Calculated properties

fluorinated ZnO(10-10) surface of wurtzite, 11.9 F per nm², surface Zn atom (bonded to 2 F and O, and to F of the adsorbate; 1.2 Å below the adsorbate-free surface's top heavy atom; one of 2 alike) beside reacted ClF3 (split into ClF2 (on O and Zn) and F (on Zn)), adsorbed at a surface density of 0.75 × 10¹⁴ per cm²; HSE06 ΔSCF on r2SCAN+rVV10 geometries (remark: its lab check passed, but had no case like this; the surface is metastable, as it has a lower form; its calibration, in a metal, may not carry over; other products may be lower); core-level Zn 2p3/2 binding energy (from the vacuum level of the adsorbate-free surface, calibrated to one measured line): 1028.83 eV